DFT results

Formula; Symmetry; System; Theory; Remark; Ionisation energy [eV]
Na2MgGeO4; Pc, No. 7; (010) face; r2SCAN; -; 5.3
dimagnesium titanate; C2/m, No. 12; (11-1) face; r2SCAN; -; 5.9
CsGaS2-mC16; -; (010) face; r2SCAN; -; 4.9
Ba3(BO3)P; P63/mmc, No. 194; (11-24) face; r2SCAN; -; 1.9
Hg2CdTe2S; Cmc21, No. 36; (100) face; r2SCAN+rVV10; -; 5.5
BaSiTeO6; P312; (2-1-12) surface; r2SCAN; -; 6.4
Dy2CdTe4; Fd-3m, No. 227; (100) face; r2SCAN+rVV10; 4f levels left out; 5.6
In2GeSe; I-42d, No. 122; (110) face; r2SCAN+rVV10; -; 5.0
Sn2Te5; C2/m; (100) surface; r2SCAN; -; 4.8
Ca2InPN4; P21, No. 4; (10-1) face; r2SCAN; -; 3.2
lead selenohypodiphosphate; P21/c, No. 14; (011) face; r2SCAN+rVV10; -; 5.7
Mg2Ni3O8; R-3m, No. 166; (0001) face, no spin; r2SCAN+U; -; 5.0
potassium triniobate; P21/c, No. 14; (001) face; r2SCAN; -; 7.1
Rb2GeSe3; C2/m; (11-1) surface; r2SCAN+rVV10; -; 4.6
ZnBe2Se3; Cc; (010) surface; r2SCAN; -; 6.1
Cu2SiS3; Cmc21, No. 36; (100) face; r2SCAN; -; 5.3